First-principles data

We ran PBEsol on Cr2C [P-31m] and found that its net magnetic moment is 0.00 μB/atom. We ran r2SCAN+rVV10 on Hf6RePb2 [P-62m] and found that its density is 14.23 g/cm³, its energy above competing phases is 3 meV/atom, its cohesive energy is 6.22 eV/atom and its states at Fermi level is 0.64 per eV per atom. When monoclinic hafnium zirconium nitride (Hf3ZrN2) [Pm] is calculated with r2SCAN, the phonon-limited resistivity at 300 K along the best direction in r2SCAN is 18.93 μΩ cm, the ratio of the highest to the lowest resistivity by direction in r2SCAN is 2.61, the phonon-limited resistivity at 77 K by Ziman's formula in r2SCAN is 3.95 μΩ cm, the rise of the phonon-limited resistivity with temperature at 300 K in r2SCAN is 0.406 % per K, the Drude lifetime of the electrons at 300 K is 10.47 fs and the plasma energy in r2SCAN is 3.88 eV. When Ti3Co4Zn [R-3m] is calculated with r2SCAN, the bulk modulus is 167 GPa. We ran r2SCAN+rVV10, an upper bound on ScGaO3 [Pna21] and found that its depth of the polar well is 93.7 meV per atom and its barrier to reversing the polarisation is 188.4 meV per atom. We ran r2SCAN on a (0001)-oriented hcp Mg surface and found that its work function is 3.81 eV. When it is measured, the work function is 3.86 eV (hcp, (0001) face). When cubic intermetallic TiV4W [F-43m] is calculated with the bands' velocities (r2SCAN, with PBEsol's spin-orbit correction), the plasma energy in r2SCAN is 2.99 eV. When trigonal intermetallic KBaGa [P-3m1] is calculated with r2SCAN, the density is 2.72 g/cm³, the energy above competing phases is 19 meV/atom, the cohesive energy is 2.22 eV/atom and the states at Fermi level is 0.57 per eV per atom. When cubic intermetallic Tb4FeGa12 [Im-3m] is calculated with r2SCAN, for the best-conducting or the mean polarisation, the energy of the lowest plasmon for the best-conducting or the mean polarisation is 14.47 eV. When CdZnS2 [P-4m2] is calculated with r2SCAN, the electronic permittivity by r2SCAN is 5.49. We ran phonons alone in PBEsol, at 300 K, with spin-orbit coupling on CaMgPd [Pnma] and found that its phonon-limited resistivity at 300 K, with spin-orbit coupling is 9.39 μΩ cm and its mean free path of electrons at 300 K, with spin-orbit coupling is 18.6 nm. We ran r2SCAN on orthorhombic manganese iron germanide (MnFe2Ge3) [Cmmm] and found that its bulk modulus is 108 GPa.